Task: estimate the r2SCAN+rVV10 result for a SrRuO3/t-PbTiO3 (P4mm)/SrRuO3 (001) junction with SrO-terminated electrodes at zero bias (short circuit) (25 cation planes thick, ending in TiO2, cubic perovskite SrRuO3 strained to fit the film, abrupt single-domain model, planes counted from the interface that the polarization points away from) (remark: not checked against measurements).
Answer: average cation Bader charge in cation layer 1 2.30 e, average cation Bader charge in cation layer 2 1.44 e, average cation Bader charge in cation layer 3 2.31 e, average cation Bader charge in cation layer 4 1.44 e, average cation Bader charge in cation layer 5 2.31 e and average cation Bader charge in cation layer 6 1.44 e

Task: estimate the r2SCAN result for glide on (111) with slip vector 1/2[1-10] in Al3Sc [Pm-3m] (between atomic planes 2.38 Å apart, under 2% compressive biaxial strain in the plane).
Answer: magnitude of the slip vector 2.832 Å

Task: estimate the r2SCAN+rVV10 result for the reaction Mo(NtBu)2(NMe2)2 → Mo(NtBu)2(NMe2)* + NMe2* (Mo(NtBu)2(NMe2)2 = bis(tert-butylimido)bis(dimethylamido)molybdenum) at a full inhibitor layer of butanal (bound by butanal → C4H7O* + ½ H2; 4.0 per nm²), less one molecule per cell, on bare W(110) surface (1.48 nm² cell) (remark: the inhibitors move aside, over an unknown barrier).
Answer: Bader atomic charge of the Mo atom taking part in the reaction, at the transition state 2.21 e and Bader atomic charge of the N atom taking part in the reaction, at the transition state -1.18 e

Q: What does RPBE on rescaled PBEsol geometries give for a RuAl(320) slab [Pm-3m] (unreconstructed, vicinal to (110), lowest-energy edge termination in PBEsol at midway chemical potentials, whose least coordinated atom is Al with 8 neighbours, with 0.5 more Al atoms per period than the crystal and its terraces would have) (remark: not checked against measurements)?
A: The workfunction is 4.35 eV.

Task: estimate the TASK result for O vacancy with added S near the amorphous HfO2/amorphous In3GaZn2O8 interface (0.5 Å into the amorphous In3GaZn2O8 from interface 1) (remark: one site in one model; a metastable level in HSE06; the glass itself may hold the carrier; includes a wider rearrangement of the stack; the same calculation in HSE06 missed its lab check).
Answer: (+4/+3) charge transition level above the VBM of amorphous In3GaZn2O8 1.86 eV

Q: What does LAK on r2SCAN geometries give for a Ga atom (neighbours O at 1.84, 1.86, 1.88 and 1.88 Å; nearest metal Ga at 3.08 Å; 4.24 Å from the defect) at an O vacancy (charge +1; the missing O was bonded to 3 Ga and 1 Zn; nearest metals Ga at 1.7 Å, Ga at 2.1 Å, Ga at 2.1 Å, Zn at 2.7 Å and Ga at 3.5 Å) in amorphous Ga-Zn-O with Ga:Zn = 5:1 (remark: not checked against measurements; a learned potential made the glass; the isotropic part lacks core polarization; this form is never the stable one in HSE06)?
A: The isotropic hyperfine coupling a_iso of gallium-69 is 64.5 MHz, the smallest-magnitude principal value of the ⁶⁹Ga hyperfine tensor is 61.4 MHz, the intermediate-magnitude principal value of the ⁶⁹Ga hyperfine tensor is 61.6 MHz and the largest-magnitude ⁶⁹Ga A-tensor principal component is 70.5 MHz.

Q: What does transition-state theory on PBE0-D3(BJ) give for the gas-phase reaction B(OEt)3 → B(OH)(OEt)2 + C2H4 (remark: not checked against measurements)?
A: The base-10 logarithm of the high-pressure limiting rate constant (in s⁻¹) at 200 °C is -15.9, the base-10 logarithm of the high-pressure limiting rate constant (in s⁻¹) at 300 °C is -10.6 and the base-10 logarithm of the high-pressure limiting rate constant (in s⁻¹) at 400 °C is -6.9.

Q: What does r2SCAN give for a free-standing 1.06 nm diameter [0001] nanowire of WC [P-6m2] (24 atoms per repeat, as W12C12) (remark: this method missed its lab check on elements' work functions; magnetic here, unlike the bulk, perhaps spuriously)?
A: The work function is 4.94 eV.

Task: estimate the optB88-vdW//r2SCAN+rVV10 result for the reaction [Cl]* + Ru(EtCp)2 → EtCp* + [Cl]Ru(EtCp) (Ru(EtCp)2 = bis(ethylcyclopentadienyl)ruthenium) at a full inhibitor layer of chlorotrimethylsilane (bound by SiMe3Cl → SiC3H9* + Cl*; 2.2 per nm²) on clean TiN (100) facet (1.78 nm² cell) (remark: not checked against measurements; from a constrained structure, not a true saddle; the reference layer relaxed to a lower form).
Answer: apparent barrier (transition state vs. separated reactants) 2.47 eV and activation barrier from the adsorbed state 3.47 eV

Task: estimate the DD-PBE0 on HSE06 geometries result for the Al–Fe complex (Al_Si–Fe_i) in diamond cubic Si [Fd-3m] (charge +1, spin 2, about Cs symmetry, nucleus: Al with 4 Si at 2.37 to 2.51 Å and 1 Fe at 2.45 Å, part of the defect, 2.45 Å from the atom with the most spin) (remark: the isotropic part lacks core polarization).
Answer: ²⁷Al isotropic hyperfine coupling constant -4.63 MHz and ²⁷Al anisotropic hyperfine constant b (A∥ = a + 2b) 1.42 MHz

Q: What does HSE06 give for a stack of orthorhombic Hf0.5Zr0.5O2 between TiN(111) electrodes with 5.6 more O per nm² (interface 2) (remark: one small model of the interface; run without spin; this method failed its lab check)?
A: The conduction band offset between the metal Fermi level and the oxide, E_CBM − EF is 0.96 eV.

Task: estimate the LAK on r2SCAN geometries result for diamond-cubic Si (Fd-3m) with 3.12% of its atoms replaced by N (1.5×10²¹ cm⁻³) (periodic array of neutral dopants, at the undoped r2SCAN lattice, site symmetry 3m, no spin-orbit coupling) (remark: not checked against measurements; another form is close in energy, and other methods may prefer it).
Answer: energy shift of the lowest minority-spin split CBM level relative to the undoped host -0.138 eV, spectral weight of the lowest level of the split conduction band edge (minority spin) 56 %, doping-induced shift of the second-lowest level of the split conduction band edge (minority spin) 0.362 eV and spectral weight of the second-lowest-energy component of the split conduction band minimum in the minority-spin channel 33 %

Task: estimate the ωB97M-V/SMD//B3LYP-D4 with no outer waters result for the aqueous conversion of [Ba(C2O4)(H2O)8] (tricapped trigonal prismatic, singlet, ligand bound by 1 carboxyl O) to [Ba(C2O4)(H2O)5] (capped trigonal prismatic, singlet, ligand bound by 2 carboxyl O) (balanced by liquid water; ligand, in any protonation state: oxalate) (remark: not checked against measurements).
Answer: standard-state Gibbs free energy change (25 °C) -16.2 kJ mol⁻¹

Task: estimate the HSE06 ΔSCF on r2SCAN+rVV10 geometries result for a Cl atom (bonded to Mo; Cl-Mo 2.30 Å; one of 2 alike) of intact adsorbed MoOCl4 on dried amorphous SiO2, with strained, exposed Si and 1.4 free OH per nm² (coverage 0.69 per nm²) (remark: not checked against measurements; one small patch, and a learned potential made the glass; the surface is metastable, as it has a lower form; at best metastable, as a reacted form is lower; less sure, as electrons probably drifted into a level that the hole pulls down).
Answer: Cl 2p3/2 BE shift (reference: Cl attached to Mo in MoOCl4 vapor) -0.27 eV

Q: What does HSE06 give for a substitutional La impurity at the Li site (La_Li) in rhombohedral LiNbO3 [R3c] (remark: a further charge may be stable)?
A: The lowest stable net charge is 0.00 e.

Q: What does PBE0-D3(BJ)/SMD//B3LYP-D4 give for the aqueous reaction with reactants HF and Ge(OH)3(NHGeH3) and products GeH3(NH2) and GeF(OH)3 (undissociated molecules at 1 mol/L in pure water, no explicit solvent) (remark: checked against only a few measurements; the continuum hydrates HF too weakly)?
A: The Gibbs free energy of reaction at 25 °C is -34.4 kJ mol⁻¹.